We ran DFT-PBEsol on a Ge_Si center in TiSiN₂O (Cc, No. 9) (1/6 substitution) and found that its lattice constant a is 9.584 Å, its lattice constant b is 5.839 Å, its lattice constant c is 5.108 Å, its mean distance from the doped site to its 4 nearest neighbours is 1.814 Å and its change in volume per atom is 1.423 %.
When Ni₂H (R3̄m, No. 166) is calculated with DFT-PBE, the lattice constant a is 2.562 Å, the lattice constant c is 12.56 Å, the density is 8.260 g/cm³, the mean distance to the nearest neighbour is 1.831 Å and the shortest distance between two atoms is 1.831 Å.
When BaSrHfTiO₆ (F4̄3m, No. 216) is calculated with DFT-PBE, the lattice constant a is 8.155 Å.
When a N_O center (6-fold site) in Sr₂GaTaO₆ (I4/m, No. 87) (1/24 substitution) is calculated with DFT-PBE, the lattice constant a is 5.636 Å, the lattice constant c is 8.022 Å, the mean distance from the doped site to its 2 nearest neighbours is 1.994 Å and the change in volume per atom is 0.548 %.
When a Ge_Al center in WOs₂Al (Fm3̄m, No. 225) (1/8 substitution) is calculated with DFT-PBE, the lattice constant a is 6.170 Å, the mean distance from the doped site to its 8 nearest neighbours is 2.633 Å and the change in volume per atom is 0.387 %.
When an As_S center (next to 2 Hf and 1 Ti) in HfTi₂ZrS₈ (P2/m, No. 10) (x_As = 12.5%) is calculated with PBE+D3(BJ), the lattice constant a is 6.069 Å, the lattice constant b is 3.456 Å, the lattice constant c is 11.24 Å, the mean distance from the doped site to its 3 nearest neighbours is 2.671 Å and the change in volume per atom is -1.325 %.
We ran DFT (LDA) on Ta2VN3 (P-6) (under -2.25% of biaxial strain in the (0001) plane) and found that its lattice constant a is 4.943 Å and its lattice constant c is 2.833 Å.
We ran DFT-PBEsol on GeSiO₄ (Cmmm, No. 65) (biaxial ε_∥ = +2% on (001) ≡ {001}_tet) and found that its lattice constant a is 6.183 Å, its lattice constant b is 6.252 Å and its lattice constant c is 2.769 Å.
When Sn₇Ge (P4̄3m, No. 215) is calculated with DFT-PBE, the lattice constant a is 6.546 Å, the density is 5.349 g/cm³, the mean distance to the nearest neighbour is 2.788 Å and the mean distance from Ge to its 4 nearest neighbours is 2.741 Å.
We ran DFT-PBE on Al₂CS (R3m, No. 160) and found that its lattice constant a is 3.457 Å and its lattice constant c is 18.23 Å.
When CdHgSTe (P3m1, No. 156) is calculated with DFT-PBEsol, the lattice constant a is 4.355 Å, the lattice constant c is 7.168 Å, the density is 6.667 g/cm³, the mean distance to the nearest neighbour is 2.614 Å and the shortest distance between two atoms is 2.547 Å.
When Pt₆InSb (P4/mmm, No. 123) is calculated with DFT-PBE, the lattice constant a is 4.062 Å and the lattice constant c is 8.130 Å.